Simulation summary

compound & space group & theory & nearest neighbours (Au–O) [Å] & nearest neighbours (Sc–O) [Å] & nearest neighbours (Ba–O) [Å] \\
\hline
cubic AuBa₂O₆Sc & Fm3̄m, no. 225 & r2SCAN & 2.01 & 2.09 & 2.90 \\